Formula; Case; Functional; Remark; Mg 2p3/2 binding energy (referenced to the vacuum level of the adsorbate-free surface, calibrated to one measured line) [eV]
bare, unpassivated (100) MgO; "surface Mg atom (bonded to 5 O, and to Cl of the adsorbate; level with the adsorbate-free surface's top heavy atom; one of 2 alike) beside intact adsorbed AlCl3, adsorbate coverage of 0.71 per nm²"; PBEsol ΔSCF on r2SCAN+rVV10 geometries; "its lab check passed, but had no case like this; its calibration, in a metal, may not carry over"; 53.76